O16Sr2Zr7 [R-3, rhombohedral]; the study of doping limits (r2SCAN, against HSE06's band edges); VBM-referenced Fermi energy at the hole-doping limit: 1.66 eV; EC − EF at the n-type doping limit: 0.53 eV